1. tetragonal Ba2CuO2F2 (space group I4/mmm), neutral Cu vacancy defect (VCu), 35-atom cell: DFT-PBEsol electronic density of states near the Fermi level (within about 0.4 eV) 0.152 states/eV per atom
2. monoclinic In4Se3S2 (space group C2/m), Si at the In position (SiIn) (next to 3 S and 3 Se), 1 in 12: DFT-HSE06 electronic density of states near the Fermi level (within about 0.4 eV) 0.174 states/eV per atom
3. orthorhombic H2I3 (space group Fdd2): rVV10 length of lattice vector a 2.961 Å, unit cell dimension b 27.11 Å, c 15.93 Å
4. Ra2BiSb3O12 (space group C2): DFT-r2SCAN mixing energy relative to RaBi2O6 and RaSb2O6 in the P-31m structure 3.094 meV atom⁻¹
5. hexagonal GdNiAl(10-10) slab (space group P-62m), 17.7 Å film: DFT-PBEsol electron work function 2.99 eV
6. rhombohedral MgMnIn4Se8 (space group R3m): PBEsol+DMFT maximum dynamically screened moment of a d shell in the paramagnetic state 4.437 μB, largest instantaneous d-electron local moment 4.484 μB
7. tetragonal TiV2N(100) slab (space group P4/nmm), 4.5 Å film: DFT-PBEsol electronic density of states near the Fermi level (within about 0.2 eV) 0.944 states/eV per atom
8. rhombohedral Th2S2SeH2 (space group R-3m): HSE06+D3(BJ) calculated VBM–CBM gap 3.52 eV